First-principles data

Formula	Space group	Case	Theory	Remark	Result
tetragonal silver beryllium tin sulfide (Ag2BeSnS4)	I-4	-	r²SCAN+rVV10	-	density 4.68 g/cm³; energy above competing phases 17 meV/atom; cohesive energy 3.77 eV/atom
(116)-oriented tetragonal BeGeSb2 surface	I-42d	-	r²SCAN+rVV10	-	surface energy 0.87 J/m2
orthorhombic radium zinc oxide (RaZn2O3)	Immm	-	HSE06	-	calculated least direct gap 3.42 eV
trigonal silver tin telluride (AgSn2Te3)	P-3m1	-	r²SCAN+rVV10	-	density 7.04 g/cm³; energy above competing phases 10 meV/atom; cohesive energy 3.16 eV/atom; states at Fermi level 0.39 per eV per atom
cubic Yb	Fm-3m	-	r2SCAN	-	energy of formation 0.00 eV/atom
orthorhombic NiCuAl intermetallic	Cmcm	-	r2SCAN	-	volume 11.7 Å³/atom
monoclinic zirconium nickel nitride (Zr6Ni2N)	C2/m	-	r2SCAN	-	volume 18.0 Å³/atom
hexagonal lanthanum silver tin sulfide (La3AgSnS7)	P63	-	r²SCAN+rVV10	-	shear modulus 32 GPa; Young's modulus 82 GPa
orthorhombic cobalt aluminum oxide (Co2AlO4)	Imma	(001) surface plane	r2SCAN	-	ionization energy 5.36 eV
orthorhombic CdGaON	Pca21	-	HSE06	-	energy of formation -0.80 eV/atom
Cu2CdSnSe2S2	C2	-	a search for surface states (r²SCAN)	-	calculated reach of empty surface states into the gap 0.00 eV; calculated reach of filled surface states into the gap 0.00 eV; calculated part of the gap that surface states fill 0.00 eV
triclinic V7(PO4)6	P-1	-	r²SCAN+U	-	net moment 0.00 μB/atom
orthorhombic YPdGa2 intermetallic	Cmcm	(112) surface plane	r²SCAN+rVV10	-	surface energy 1.54 J/m2
Heusler Cu2HfAl	Fm-3m	(110) surface	r2SCAN	on (110), next to Cu and Hf	barrier to splitting adsorbed N2 in r2SCAN 0.78 eV; transition-state energy for splitting N2 in r2SCAN -0.612 eV
hexagonal NaBC	P63/mmc	-	r²SCAN+rVV10	-	shear modulus 121 GPa; Young's modulus 285 GPa
hexagonal lanthanum palladium silicide (LaPd6Si4)	P-6m2	-	r2SCAN	-	density 8.52 g/cm³; energy above competing phases 19 meV/atom; cohesive energy 5.08 eV/atom; states at Fermi level 0.40 per eV per atom
Ga2GeTe	I-42d	-	HSE06	-	net moment 0.00 μB/atom
monoclinic magnesium iridium oxide (MgIrO4)	P2/c	-	r²SCAN, with faces that a learned potential relaxed and DFT didn't	-	formation energy of a 5 nm particle, from slabs that a learned potential relaxed and DFT didn't -1.367 eV per atom
AgZn2AlTe4	I-4	-	r²SCAN+rVV10	-	bulk modulus 51 GPa
cubic ordered ZnTe0.25S0.75	P-43m	-	r²SCAN+rVV10	-	volume 21.4 Å³/atom
AlVO3	R3c	(10-14) surface	r2SCAN	may be polar	surface energy 1.69 J/m2
Tl2ThSe3	P21/m	(001) surface	r²SCAN+rVV10	-	surface energy 0.24 J/m2
tetragonal silver mercury aluminum sulfide (AgHg2AlS4)	I-42m	-	r2SCAN	-	shear modulus 17 GPa; Young's modulus 47 GPa
orthorhombic HfGeTe3	Pnma	temperature: 300	a constant relaxation time in r²SCAN with spin-orbit coupling	-	Seebeck coefficient without doping at 300 K -70 μV/K